When a Zn atom (bonded to 5 O; 3.71 Å from the defect) at an O vacancy (charge 0; the missing O was bonded to 1 In and 2 Ga; nearest metals In at 1.6 Å, Ga at 1.6 Å, Ga at 2.5 Å, Ga at 3.3 Å and Ga at 3.6 Å) in low-density amorphous InGaZnO4 (4.75 g/cm³) is calculated with HSE06 on r2SCAN geometries (remark: such values missed their lab check; a learned potential made the glass; includes a lasting rearrangement of the glass), the quadrupole coupling C_Q of ⁶⁷Zn is 25.1 MHz.